Task: estimate the r²SCAN+rVV10 result for SnSr2Te3 (#44).
Answer: formation energy -1.4 eV/atom

Task: estimate the HSE06+D3 result for Br4K2Pt (#123).
Answer: formation energy -1.3 eV/atom
In experiments on it, the formation enthalpy is -915 kJ/mol (298 K).

Task: estimate the r²SCAN result for Be2F2O4S (#5).
Answer: formation energy -2.5 eV/atom

Task: estimate the optB86b-vdW result for SbCl5·H2O (P1).
Answer: formation energy -0.8 eV/atom

Q: What does r²SCAN give for CoMnO5Sr2 (#26)?
A: The formation energy is -2.4 eV/atom.

Task: estimate the r²SCAN result for Co3Fe3Hf2Si4 (#191).
Answer: formation energy -0.5 eV/atom

Q: What does HSE06 give for Ag2K3O4 (#12)?
A: The formation energy is -0.7 eV/atom.

Task: estimate the r²SCAN+U result for MnAs2O7 (P21).
Answer: formation energy -1.5 eV/atom

Task: estimate the r²SCAN result for Au2KPt3Rb (#166) (spin-unpolarized).
Answer: formation energy -0.1 eV/atom

Q: What does r²SCAN+rVV10 give for ScTaFe2 (Fm-3m)?
A: The formation energy is 0.0 eV/atom.

Q: What does r²SCAN+rVV10 give for Br9Cs3Sb2 (#164)?
A: The formation energy is -1.3 eV/atom.

Q: What does r²SCAN give for rhombohedral F3Ni (#167)?
A: The formation energy is -1.9 eV/atom.

Task: estimate the r²SCAN+rVV10 result for Ba3BrO5Tl2 (#123).
Answer: formation energy -2.0 eV/atom

Q: What does PBE give for B2Sc2Sn (#187) (spin-unpolarized)?
A: The formation energy is -0.7 eV/atom.

Task: estimate the r²SCAN+rVV10 result for AsMn2RbTe (#107).
Answer: formation energy -0.8 eV/atom

Task: estimate the r²SCAN result for BiNa (#123).
Answer: formation energy -0.4 eV/atom
When it is measured, the formation enthalpy is -15.6 kcal/mol (298 K).

Task: estimate the r²SCAN+D4 result for C2N2S (#63).
Answer: formation energy 0.7 eV/atom

Q: What does r²SCAN give for MgTiVO4 (P4122)?
A: The formation energy is -3.0 eV/atom.

Task: estimate the r²SCAN+U+rVV10 result for Na2MnBr4 (Cmmm).
Answer: formation energy -1.6 eV/atom

Q: What does r²SCAN give for BeFHO (#46)?
A: The formation energy is -2.4 eV/atom.

Q: What does r²SCAN+rVV10 give for LuRbSTe (#160)?
A: The formation energy is -1.8 eV/atom.

Q: What does HSEsol give for CdLi2Se4Si (#82)?
A: The formation energy is -0.9 eV/atom.

Task: estimate the r²SCAN result for Mn2Se4Zn (#82).
Answer: formation energy -0.6 eV/atom

Q: What does HSEsol give for Ag2GeSe4Sr (#23)?
A: The formation energy is -0.8 eV/atom.